First-principles data

Formula, Symmetry, System, Functional, Remark, Result
ordered Zn0.25Cd0.75SeO3, P-1, -, LDA, -, hole mass (harmonic mean over directions) 1.924 m_e; energy of mixing from CdSeO3 and ZnSeO3 in the Pnma structure 6.820 meV/atom
ordered Sn0.75Si0.25O2, C2, -, PBE, -, hole mass (harmonic mean over directions) 2.174 m_e
Ba2SrCl6, P-62m, -, rSCAN, -, hole mass (harmonic mean over directions) 1.214 m_e
ordered In0.5Ga0.5S0.5Se0.5, R3m, -, PBE+D3(BJ), -, hole mass (harmonic mean over directions) 0.215 m_e; shear modulus (Hill average) 16.98 GPa; Young's modulus (Hill average) 42.98 GPa; elastic constant C11 81.01 GPa; elastic constant C12 23.87 GPa
Sn4S7Se, Pm, -, PBE+D3(BJ), doubtful, hole mass (harmonic mean over directions) 1.047 m_e
ScGaInAlO6, Cm, -, PBEsol, doubtful, hole mass (harmonic mean over directions) 2.005 m_e
ordered Mg0.6Zn0.4O, C2/m, -, PBE+U, doubtful, hole mass (harmonic mean over directions) 1.253 m_e
ordered Sn0.5Ge0.5S2, I41/a, "isolated sheet, N = 2 layers", r2SCAN+D3(BJ), doubtful, hole mass (harmonic mean over directions) 0.758 m_e
LiInS2, R3m, -, PBE+D3, -, hole mass (harmonic mean over directions) 0.799 m_e
La2OSe2, P21/c, -, PBE+D3(BJ), -, hole mass (harmonic mean over directions) 0.751 m_e
BN, P-6m2, "isolated sheet, 1-layer", LDA, -, hole mass (harmonic mean over directions) 0.628 m_e
LuScGa2O6, P-3m1, -, PBEsol, doubtful, hole mass (harmonic mean over directions) 1.060 m_e
Cs2Pb2Cl3I2Br, Pmmm, -, LDA, -, hole mass (harmonic mean over directions) 0.122 m_e
SnPtSSe3, Pm, "isolated sheet, 1-layer", r2SCAN+rVV10, -, hole mass (harmonic mean over directions) 0.404 m_e
ordered CsPbBr0.5Cl2.5, I4/mmm, -, LDA, -, hole mass (harmonic mean over directions) 0.162 m_e
Hf2TiS6, C2/m, "isolated sheet, N = 2 layers", rev-vdW-DF2, -, hole mass (harmonic mean over directions) 0.233 m_e
ordered KBr0.75Cl0.25, Im-3m, -, PBE, -, hole mass (harmonic mean over directions) 1.181 m_e; energy of mixing from KCl and KBr in the Pm-3m structure 5.989 meV/atom; shear modulus (Hill average) 8.16 GPa; Young's modulus (Hill average) 21.11 GPa; highest zone-centre vibration of the computed cell 117.2 cm⁻¹; Poisson's ratio (Hill average) 0.293
CdAlCrS4, Imma, -, LDA, doubtful, hole mass (harmonic mean over directions) 0.919 m_e
ordered Ba0.5Sr0.5TeO3, Pm, -, r²SCAN, -, hole mass (harmonic mean over directions) 0.653 m_e
Sr3AsBr3, Pm-3m, -, r²SCAN, -, hole mass (harmonic mean over directions) 0.413 m_e; shear modulus (Hill average) 20.87 GPa; Young's modulus (Hill average) 51.56 GPa; elastic constant C11 79.45 GPa; elastic constant C12 8.99 GPa; elastic constant C44 14.49 GPa
Zn2SnGeS6, R3, -, PBE+D3(BJ), doubtful: the gap is so narrow that the bands may be inverted, hole mass (harmonic mean over directions) 0.668 m_e
ordered W0.5Mo0.5Se0.25Te1.75, Pm, -, PBE, -, hole mass (harmonic mean over directions) 1.489 m_e
K5NaSb2, P3m1, -, r²SCAN, doubtful, hole mass (harmonic mean over directions) 1.392 m_e
Cd2Hg2MgZnTe6, C2, -, LDA, doubtful: the gap is so narrow that the bands may be inverted, hole mass (harmonic mean over directions) 0.070 m_e